Computed values

Within HSE06 on r²SCAN geometries, a Ga atom (bonded to 4 O; 3.69 Å from the defect) at an O vacancy holding one H (charge +1; as H on metal; the missing O was bonded to 3 Ga; nearest metals Ga at 1.8 Å, Ga at 2.0 Å, Ga at 2.3 Å, Ga at 3.3 Å and Zn at 3.4 Å) in a-GaZnO (Ga:Zn = 2:1) (remark: such values missed their lab check; a learned potential made the glass) is found to have a quadrupole coupling C_Q of ⁷¹Ga of -11.0 MHz.
Within HSE06 on r²SCAN geometries, a Ga atom (bonded to 5 O; 3.97 Å from the defect) at interstitial H (charge +1; as a hydroxyl; nearest metals Zn at 2.4 Å, Ga at 2.6 Å, Ga at 2.6 Å, Zn at 2.8 Å and Zn at 2.8 Å) in amorphous Ga-Zn oxide (Ga:Zn = 5:1) (remark: such values missed their lab check; a learned potential made the glass) is found to have a quadrupole coupling C_Q of ⁷¹Ga of 24.0 MHz.
Within HSE06 on r²SCAN geometries, a Ga atom (bonded to 4 O; 3.32 Å from the defect) at an O vacancy (charge 0; the missing O was bonded to 2 In and 1 Ga; nearest metals Ga at 1.2 Å, In at 1.8 Å, In at 2.6 Å, Ga at 3.3 Å and Zn at 3.6 Å) in underdense amorphous InGaZnO4 of density 5.53 g/cm³ (remark: such values missed their lab check; a learned potential made the glass) is found to have a quadrupole coupling C_Q of ⁷¹Ga of 12.5 MHz.
A Ga atom (bonded to 4 O; 3.20 Å from the defect) at interstitial H (charge -1; as a hydroxyl; nearest metals Ga at 2.4 Å, Zn at 2.5 Å, Zn at 2.6 Å, Zn at 2.7 Å and Ga at 2.9 Å) in a-In–Ga–Zn–O with cation ratio In:Ga:Zn = 1:3:6 was studied in HSE06 on r²SCAN geometries (remark: such values missed their lab check; a learned potential made the glass; metals trap two of the electrons, and in HSE06 such forms are almost never as stable as charge +1; includes a lasting rearrangement of the glass), where its quadrupole coupling C_Q of ⁷¹Ga equals -15.6 MHz.